Calculations on BaCaBi (space group P4/nmm) with HSE06 yield a size of the largest magnetic moment inside any calcium atomic sphere of 0.18 Bohr magnetons and a size of the largest magnetic moment inside any barium atomic sphere of 0.15 Bohr magnetons.

Calculations on AgFeO3 (space group R-3) with HSE06 yield a size of the largest magnetic moment inside any iron atomic sphere of 3.84 Bohr magnetons, a size of the largest magnetic moment inside any silver atomic sphere of 0.66 Bohr magnetons and a size of the largest magnetic moment inside any oxygen atomic sphere of 0.18 Bohr magnetons.

Calculations on Cs2RbMn2F7 (space group #139) with HSE06 yield a size of the largest magnetic moment inside any manganese atomic sphere of 4.25 Bohr magnetons.

With HSE06, we obtain for K2CoCl2F4 (space group #12) a size of the largest magnetic moment inside any cobalt atomic sphere of 1.05 Bohr magnetons.

With HSE06, we obtain for 6H-TlNiF3 a size of the largest magnetic moment inside any nickel atomic sphere of 1.76 Bohr magnetons.

Calculations on Ti2SbSe2 (space group #166) with HSE06 yield a size of the largest magnetic moment inside any titanium atomic sphere of 0.56 Bohr magnetons.

Calculations on orthorhombic chromium molybdate (space group #60) with HSE06 yield a size of the largest magnetic moment inside any chromium atomic sphere of 2.39 Bohr magnetons.

With HSE06, we obtain for Rb2MnV2O7 (space group #136) a size of the largest magnetic moment inside any manganese atomic sphere of 4.05 Bohr magnetons.

Calculations on FrCuInF6 (space group #74) with HSE06 yield a size of the largest magnetic moment inside any copper atomic sphere of 0.83 Bohr magnetons.

With HSE06, we obtain for ordered Zr0.5Ti0.5Br2 (space group #8) a size of the largest magnetic moment inside any titanium atomic sphere of 1.39 Bohr magnetons.

Calculations on FeGa(BO3)2 (space group R-3) with HSE06 yield a size of the largest magnetic moment inside any iron atomic sphere of 4.13 Bohr magnetons.

Calculations on C28H34Cl4Cu2N4O2 (space group #1) with HSE06 yield a size of the largest magnetic moment inside any copper atomic sphere of 0.69 Bohr magnetons.

With HSE06, we obtain for quadruple perovskite GdCu3Mn4O12 a size of the largest magnetic moment inside any gadolinium atomic sphere of 6.93 Bohr magnetons, a size of the largest magnetic moment inside any manganese atomic sphere of 2.91 Bohr magnetons and a size of the largest magnetic moment inside any copper atomic sphere of 0.72 Bohr magnetons.

Calculations on BaFeSi4O10 (space group #130) with HSE06 yield a size of the largest magnetic moment inside any iron atomic sphere of 3.46 Bohr magnetons.

With HSE06, we obtain for C15H19CuN3O2 (space group #2) a size of the largest magnetic moment inside any copper atomic sphere of 0.66 Bohr magnetons.

Calculations on TmCrTeO6 (space group #163) with HSE06 (remark: 4f moments left out) yield a size of the largest magnetic moment inside any chromium atomic sphere of 2.45 Bohr magnetons.

Calculations on K2CeCoO4 (space group I-4) with HSE06 yield a size of the largest magnetic moment inside any cobalt atomic sphere of 2.50 Bohr magnetons.

With HSE06, we obtain for La2Ta2O5Se2 (space group I4/mmm) a size of the largest magnetic moment inside any tantalum atomic sphere of 0.20 Bohr magnetons.

With HSE06, we obtain for Cs2MoBrCl5 (space group #107) a size of the largest magnetic moment inside any molybdenum atomic sphere of 1.39 Bohr magnetons.

Calculations on BiZnFeO5 (space group #14) with HSE06 yield a size of the largest magnetic moment inside any iron atomic sphere of 3.91 Bohr magnetons and a size of the largest magnetic moment inside any oxygen atomic sphere of 0.18 Bohr magnetons.

Calculations on YCrF6 (space group Fm-3m) with HSE06 yield a size of the largest magnetic moment inside any chromium atomic sphere of 2.43 Bohr magnetons.

Calculations on Zn3V9O16 (space group #5) with HSE06 yield a size of the largest magnetic moment inside any vanadium atomic sphere of 1.81 Bohr magnetons.

With HSE06, we obtain for Ba3NiSb2O9 (space group #164) a size of the largest magnetic moment inside any nickel atomic sphere of 1.74 Bohr magnetons.

With HSE06, we obtain for Al4V2O9 (space group #165) a size of the largest magnetic moment inside any vanadium atomic sphere of 1.53 Bohr magnetons.